Calculated properties

crystal; space group; system; theory; result
Sr2HgCrS4; P4/mmm, no. 123; -; MACE-MPA-0 (machine-learned potential); volume 29 Å³ per atom
CsKVF5; C2/m; -; PBE+U; net magnetic moment 0.0 μB per atom
CeLaCo2Si2; P4mm, no. 99; (001) in-plane biaxial strain of +0.5%; DFT-PBEsol; strain normal to the (001) plane -0.581 %
Sn4Ge2Se3Te3; P2/m; at 4 GPa; PBEsol0; calculated band gap 0.0 eV